DFT results

LiCuPO$_{4}$ (I$\bar{4}$)
functional: r2SCAN+U
net magnetic moment μ: 0.1 μB/atom

Ti2NbPd (P4/mmm)
functional: PBEsol+DMFT at 600 K with a fixed double counting, paramagnetic
E$_{g}$ (DMFT, paramagnetic): 0.0 eV
mass renormalisation factor within DMFT: 1.13
linear specific-heat coefficient γ (DMFT, per f.u.): 8.9 mJ/(mol K²)
DMFT local moment μ$_{loc}$ (instantaneous): 1.752 μB
DMFT persistent local moment: 0.12 μB

Fe$_{5}$Ga$_{3}$Ge$_{2}$ (P4/mmm)
functional: r2SCAN
formation energy from the elements: 0.1 eV per atom

La3N2Cl3 (Cmcm)
functional: r2SCAN+rVV10
mass density: 5.13 g/cm^3
E$_{hull}$ (compound itself excluded from the hull): 39 meV per atom
cohesive energy of the solid: 5.58 eV per atom

antiperovskite Sr$_{3}$SbN (Pm$\bar{3}$m)
functional: r2SCAN
net magnetic moment μ: 0.0 μB/atom

La4As3 (I-43d), (211) surface
functional: r2SCAN+rVV10
surface energy per unit area: 1.1 J m⁻²

Pb$_{3}$Zn$_{3}$V$_{2}$TeO$_{14}$ (P321)
functional: r2SCAN
bulk modulus K: 64 GPa

BaSr$_{2}$AlO$_{4}$F (I4/mcm), (301) face
functional: r2SCAN
surface energy per unit area: 1.1 J m⁻²

ordered Hf$_{0.5}$Ti$_{1.5}$As (I4mm)
functional: r2SCAN
formation energy from the elements: -1.0 eV per atom

Nd$_{3}$Pt$_{8}$Ga$_{3}$ (C2/m), (100) face
functional: r2SCAN
surface energy per unit area: 1.2 J m⁻²

Na$_{8}$Al$_{6}$Si$_{6}$O$_{25}$ (R3)
functional: HSE06
theoretical direct band gap: 3.23 eV
mass density: 2.18 g/cm^3
E$_{hull}$ (compound itself excluded from the hull): 48 meV per atom

V$_{2}$WO$_{8}$ (Cm)
functional: r2SCAN+U
net magnetic moment μ: 0.0 μB/atom

Fe$_{7}$Ni$_{3}$ (C2/m), (40$\bar{1}$) face
functional: r2SCAN
electron work function: 4.4 eV

Na2CN2 (C2/m)
functional: r2SCAN
theoretical band-gap energy: 3.8 eV

perovskite PrVO$_{3}$
functional: HSE06
remark: 4f levels left out
theoretical direct band gap: 2.78 eV

Pr$_{3}$Ge$_{2}$Si$_{2}$ (Immm)
functional: r2SCAN
formation energy from the elements: -0.8 eV per atom

chalcopyrite ZnSnAs2 (I-42d), (213) surface
functional: r2SCAN+rVV10
surface energy per unit area: 0.9 J m⁻²

In$_{2}$AlSb$_{3}$ (I$\bar{4}$m2), (001) face
functional: r2SCAN+rVV10
surface energy per unit area: 0.7 J m⁻²

V$_{3}$B$_{4}$ (Immm)
functional: r2SCAN
bulk modulus K: 292 GPa

CoPt$_{3}$O$_{6}$ (Cmmm)
functional: PBEsol+DMFT at 600 K, paramagnetic
maximum instantaneous local moment along a single axis (DMFT): 2.93 μB
largest long-lived local moment along one axis in paramagnetic DMFT: 2.91 μB
PM-phase electronic gap within DMFT: 0.42 eV

Pd5P (C2/m)
functional: r2SCAN
mass density: 10.47 g/cm^3
E$_{hull}$ (compound itself excluded from the hull): 26 meV per atom
cohesive energy of the solid: 4.33 eV per atom
density of states at the Fermi level: 0.46 per eV per atom

Zr3TiFe8 (R3m), (01-15) surface
functional: r2SCAN
surface energy per unit area: 2.5 J m⁻²

AgInTeSe (I212121)
functional: the RPA on the volume (on r2SCAN's orbitals)
V$_{RPA}$: 30.48 Å³/atom

ZnRh$_{2}$O$_{4}$ (Fd$\bar{3}$m)
functional: r2SCAN
electronic dielectric permittivity ε$_{el}$ (r2SCAN meta-GGA): 7.14